Simulation summary

Crystal & Space group & Functional & Result \\
\hline
tetragonal SnSrLi$_2$S$_4$ & I-42m, no. 121 & r²SCAN & refractive index for light polarized perpendicular to the c axis 2.166; refractive index for polarisation parallel to the c-axis 2.139 \\
monoclinic ZnGeAsP & Cc, no. 9 & r²SCAN & n for E ∥ (θ = 70° from z, φ = 0° from x) 3.409; n$_b$ 3.424; n for E ∥ (θ = 20° from z, φ = 180° from x) 3.478 \\